First-principles data

Crystal	Case	Method	Remark	Result
surface reaction MoHO2Br(ads) + H(ads) → MoO2Br(ads) + H2(ads) on Mo(110)	-	optB88-vdW//rev-vdW-DF2	this method puts whole depositions too far uphill	reaction energy with each species adsorbed separately 0.80 eV
NHN* → N2* + H* on Ru(10-11)	-	rev-vdW-DF2	not checked against measurements	reaction energy with each species adsorbed separately -0.30 eV
bare W(110)	reaction [C4H9N]H* + HfCl4 → [C4H9N]HfCl3* + HCl at a full inhibitor layer of butylamine (bound by BuNH2 → C4H10N* + ½ H2; 6.1 per nm²), less one molecule per cell,, 1.48 nm² cell	r2SCAN+rVV10	not checked against measurements; the separated products may be too high	net reaction energy with reactants and products at infinite separation 1.26 eV
(2×1)-reconstructed Si(100) surface with each dimer atom capped by a single Cl	etch step (*Si)2(*SiCl)Si• + COF2(g) → (*Si)2(*SiCl)SiF + COF(g) (the dangling bond taking F from COF2), simulation box with 1.18 nm² in-plane area	r2SCAN+rVV10	not checked against measurements	reaction energy ΔEr (free reactants → free products) -0.46 eV; reaction energy from separated reactants to adsorbed products -0.63 eV; E_des of the gaseous product 0.17 eV